Q: What does PBEsol give for a (100) slab of beta-Hg (d_slab = 13.3 Å)?
A: The mean distance to the nearest neighbour is 3.164 Å, the distance between the film's outermost nuclei is 11.49 Å and the shortest distance between two atoms is 3.149 Å.

Task: estimate the LDA result for a (010) slab of CaSn intermetallic (space group Cmcm, #63) (d_slab = 11.3 Å).
Answer: mean distance to the nearest neighbour 3.041 Å, distance between the film's outermost nuclei 8.433 Å and shortest distance between two atoms 2.901 Å

Task: estimate the PBEsol result for a (111) film of Cd (about 13 Å thick, with Sb for the outermost Cd).
Answer: mean distance to the nearest neighbour 3.083 Å and distance from a replaced site to the nearest atom of the rest of the film 3.271 Å

Q: What does PBE give for a (010) slab of Y2Sc3AlN6 (yttrium scandium aluminum nitride) (space group C2/m, #12) (d_slab = 14.6 Å)?
A: The mean distance to the nearest neighbour is 2.167 Å, the distance between the film's outermost nuclei is 12.99 Å and the shortest distance between two atoms is 1.998 Å.

Task: estimate the LDA result for a (010) slab of Al3AsSb2 (space group Imm2, #44) (d_slab = 12.7 Å).
Answer: mean distance to the nearest neighbour 2.516 Å, distance between the film's outermost nuclei 11.05 Å and shortest distance between two atoms 2.426 Å

Task: estimate the r2SCAN result for a (100) slab of TiWO5 (titanium tungsten oxide) (space group Pmn21, #31) (d_slab = 7.6 Å).
Answer: mean distance to the nearest neighbour 1.768 Å, distance between the film's outermost nuclei 6.508 Å and shortest distance between two atoms 1.696 Å

Task: estimate the PBE+D3(BJ) result for a two-dimensional (2D) nanosheet of ZrSn3Se8 (zirconium tin selenide) (space group P-3m1, #164) (2-layer).
Answer: mean distance to the nearest neighbour 2.696 Å, height between the outermost atoms 9.262 Å and mean spacing of the layers 6.048 Å

Task: estimate the PBEsol result for the (100) surface of RuNiAl3 (space group I4mm) (6.1 Å film).
Answer: mean distance to the nearest neighbour 2.437 Å, distance between the film's outermost nuclei 4.955 Å and shortest distance between two atoms 2.343 Å

Task: estimate the PBE result for a film, in (10-10) orientation, of Ti (thickness ≈ 13 Å, Ag substituted for the outermost Ti).
Answer: mean distance to the nearest neighbour 2.842 Å, height between the outermost atoms 10.92 Å and distance from a replaced site to the nearest atom of the rest of the film 2.904 Å

Task: estimate the PBE+D3(BJ) result for a sheet of TiSSe (space group R3m) (2 layers).
Answer: mean distance to the nearest neighbour 2.470 Å, height between the outermost atoms 9.138 Å and mean spacing of the layers 6.012 Å

Task: estimate the LDA result for a (11-20) slab of ordered Cd0.5Zn0.5Se (space group P3m1, #156) (d_slab = 8.1 Å).
Answer: mean distance to the nearest neighbour 2.421 Å, distance between the film's outermost nuclei 6.809 Å and shortest distance between two atoms 2.343 Å

Task: estimate the PBEsol result for a (110) slab of ZnCl2 (zinc chloride) (space group I-42d, #122) (d_slab = 5.8 Å).
Answer: mean distance to the nearest neighbour 2.241 Å, distance between the film's outermost nuclei 3.601 Å and shortest distance between two atoms 2.213 Å

Task: estimate the PBEsol result for a (10-11) slab of Au4Al intermetallic (space group R-3m, #166) (d_slab = 7.7 Å).
Answer: mean distance to the nearest neighbour 2.637 Å, distance between the film's outermost nuclei 7.063 Å and shortest distance between two atoms 2.530 Å

Task: estimate the PBEsol result for a film, in (11-20) orientation, of MoB2 (molybdenum boride) (thickness ≈ 11 Å, W substituted for the outermost Mo).
Answer: mean distance to the nearest neighbour 1.940 Å, height between the outermost atoms 9.215 Å and distance from a replaced site to the nearest atom of the rest of the film 2.275 Å

Q: What does PBEsol give for the (100) surface of ZrO2 (space group P42/nmc) (10.8 Å film)?
A: The mean distance to the nearest neighbour is 2.027 Å, the distance between the film's outermost nuclei is 9.397 Å and the shortest distance between two atoms is 1.994 Å.

Task: estimate the r2SCAN result for a (0001) slab of ZnAg3 intermetallic (space group P63/mmc, #194) (d_slab = 9.3 Å).
Answer: mean distance to the nearest neighbour 2.836 Å, distance between the film's outermost nuclei 7.054 Å and shortest distance between two atoms 2.832 Å

Task: estimate the PBEsol result for a (110) slab of CoCu2 intermetallic (space group I4/mmm, #139) (d_slab = 3.5 Å).
Answer: mean distance to the nearest neighbour 2.359 Å, distance between the film's outermost nuclei 1.756 Å and shortest distance between two atoms 2.213 Å

Q: What does PBEsol give for a (001) slab of alpha-MoSi2 (d_slab = 7.8 Å)?
A: The mean distance to the nearest neighbour is 2.524 Å, the distance between the film's outermost nuclei is 6.274 Å and the shortest distance between two atoms is 2.508 Å.

Task: estimate the PBE result for the (001) surface of Mo4GaS8 (space group F-43m) (14.7 Å film).
Answer: mean distance to the nearest neighbour 2.329 Å, distance between the film's outermost nuclei 12.51 Å and shortest distance between two atoms 2.280 Å

Task: estimate the PBEsol result for a (110) slab of ordered Sc0.5Al0.5N (space group P4/mmm, #123) (d_slab = 8.6 Å).
Answer: mean distance to the nearest neighbour 2.063 Å, distance between the film's outermost nuclei 6.544 Å and shortest distance between two atoms 1.967 Å

Task: estimate the PBE result for the (10-10) surface of Cd6Te5Se (space group P31m) (20.8 Å film).
Answer: mean distance to the nearest neighbour 2.782 Å, distance between the film's outermost nuclei 18.97 Å and shortest distance between two atoms 2.673 Å

Task: estimate the PBE result for a (11-20) slab of L11 PtCo (space group R-3m, #166) (d_slab = 5.4 Å).
Answer: mean distance to the nearest neighbour 2.505 Å, distance between the film's outermost nuclei 4.006 Å and shortest distance between two atoms 2.457 Å

Task: estimate the PBEsol result for a (111) slab of L12 AuAg3 (d_slab = 9.4 Å).
Answer: mean distance to the nearest neighbour 2.846 Å, distance between the film's outermost nuclei 6.988 Å and shortest distance between two atoms 2.839 Å

Task: estimate the PBEsol result for a (111) film of RuGe2 (about 14 Å thick, with Si for the outermost Ge).
Answer: mean distance to the nearest neighbour 2.484 Å, height between the outermost atoms 11.04 Å and distance from a replaced site to the nearest atom of the rest of the film 2.438 Å

Q: What does PBEsol give for a (001) slab of body-centered cubic Nb (d_slab = 11.4 Å)?
A: The mean distance to the nearest neighbour is 2.769 Å, the distance between the film's outermost nuclei is 9.446 Å and the shortest distance between two atoms is 2.721 Å.

Task: estimate the PBE+D3(BJ) result for a two-dimensional (2D) nanosheet of 2H-GaS (3-layer).
Answer: mean distance to the nearest neighbour 2.341 Å, height between the outermost atoms 20.05 Å and mean spacing of the layers 7.704 Å

Task: estimate the PBEsol result for a (001) slab of rock-salt InN (d_slab = 18.6 Å).
Answer: mean distance to the nearest neighbour 2.315 Å, distance between the film's outermost nuclei 16.26 Å and shortest distance between two atoms 2.302 Å

Q: What does PBEsol give for the (0001) surface of β-Ge3N4 (space group P63/m) (6.2 Å film)?
A: The mean distance to the nearest neighbour is 1.799 Å, the distance between the film's outermost nuclei is 5.309 Å and the shortest distance between two atoms is 1.751 Å.

Q: What does PBEsol give for a (100) slab of CaIn intermetallic (space group I4/mmm, #139) (d_slab = 7.3 Å)?
A: The mean distance to the nearest neighbour is 3.143 Å, the distance between the film's outermost nuclei is 6.570 Å and the shortest distance between two atoms is 2.973 Å.

Task: estimate the LDA result for a (100) slab of FeCoNi intermetallic (space group C2/m, #12) (d_slab = 5.9 Å).
Answer: mean distance to the nearest neighbour 2.385 Å, distance between the film's outermost nuclei 3.947 Å and shortest distance between two atoms 2.373 Å

Task: estimate the r2SCAN result for a (11-20) slab of hexagonal HfB2 (d_slab = 7.8 Å).
Answer: mean distance to the nearest neighbour 2.004 Å, distance between the film's outermost nuclei 6.413 Å and shortest distance between two atoms 1.739 Å

Q: What does PBE give for a (010) slab of CaF2 (calcium fluoride) (space group Pnma, #62) (d_slab = 5.5 Å)?
A: The mean distance to the nearest neighbour is 2.217 Å, the distance between the film's outermost nuclei is 5.147 Å and the shortest distance between two atoms is 2.153 Å.